DFT results

Task: estimate the PBEsol ΔSCF on r²SCAN+rVV10 geometries result for a surface Mg atom (bonded to 4 O, and to O of the adsorbate; level with the adsorbate-free surface's top heavy atom; one of 3 alike) beside intact adsorbed Mo(CO)6 on bare MgO(100) (coverage 0.71 per nm²) (remark: its lab check passed, but had no case like this; a bond of the surface opens).
Answer: magnesium 2p3/2 core-electron binding energy shift (ΔCEBE) from the same level in the substrate 0.94 eV

Q: What does RPBE ΔSCF on r²SCAN+rVV10 geometries give for a Mg atom (bonded to 2 C, and to 2 Ru and 2 Al of the surface) of intact adsorbed MgCp2 on bare (110) face of RuAl (areal coverage of 1.00 per square nanometer) (remark: not checked against measurements; partly dissociated, with a bond stretched by over 18%; at best metastable, as a reacted form is lower)?
A: The core-level Mg 2p3/2 binding-energy shift (relative to Mg bonded to 10 C in gaseous MgCp2, after adding the adsorbate-free surface's work function) is -2.08 eV.

Q: What does PBEsol ΔSCF on r²SCAN+rVV10 geometries give for a Mg atom (bonded to 5 C, and to 2 Ni and Si of the surface) of adsorbed MgCp2 (with a ligand detached from its metal) on pristine NiSi(010) in the Pnma setting with b as the smallest lattice parameter (areal coverage of 0.89 per square nanometer) (remark: not checked against measurements; the thin slab distorts; the surface is metastable, as it has a lower form; partly dissociated, with a bond stretched by over 18%; at best metastable, as a reacted form is lower)?
A: The core-level Mg 2p3/2 binding-energy shift (relative to Mg bonded to 10 C in gaseous MgCp2, after adding the adsorbate-free surface's work function) is -1.46 eV.